Simulation summary

We ran r²SCAN+D3(BJ) on ordered In₀.₅Ga₀.₅S (space group P3m1, No. 156) and found that its electron effective mass is 0.19 electron masses. When KNaPdH4 (space group I-4m2) is calculated with WC, the electron effective mass is 0.62 electron masses.